DFT results

Sr₅Mo₂N₇ [P1̄, #2] by r2SCAN+rVV10 → energy gain on self-trapping of an excess electron 0.10 eV, electron polaron level depth (E_CBM − ε_pol) 0.51 eV
V₂MoO₈ [Cmm2, #35] by r2SCAN+rVV10 (remark: no self-trapped carrier was found) → energy gain on self-trapping of an excess electron 0.00 eV
ZrMo₂O₈ [Pmn2₁, #31] by r2SCAN meta-GGA → energy gain on self-trapping of an excess electron 0.44 eV, electron polaron level depth (E_CBM − ε_pol) 1.57 eV
Ba₂LaBiO₆ [C2/m, #12] by r2SCAN meta-GGA → energy gain on self-trapping of an excess electron 0.39 eV, electron polaron level depth (E_CBM − ε_pol) 1.38 eV, depth of the small electron polaron state localised on bismuth 1.38 eV
RbNbSBr₄ [P4/n, #85] by r2SCAN meta-GGA → energy gain on self-trapping of an excess electron 0.25 eV, electron polaron level depth (E_CBM − ε_pol) 0.69 eV, self-trapping energy of a metal- or metalloid-centered electron polaron 0.25 eV
LiNbO3-type ZnTiO3 [R3c] by r2SCAN meta-GGA → energy gain on self-trapping of an excess electron 0.46 eV, electron polaron level depth (E_CBM − ε_pol) 1.22 eV
NdBrF₂ [R3̄m, #166] by r2SCAN+rVV10 → energy gain on self-trapping of an excess electron 0.54 eV, electron polaron level depth (E_CBM − ε_pol) 1.72 eV
Bi2SeS2 [Pnma] by r2SCAN+rVV10 (remark: no self-trapped carrier was found) → energy gain on self-trapping of an excess electron 0.00 eV, self-trapping energy of a metal- or metalloid-centered electron polaron 0.00 eV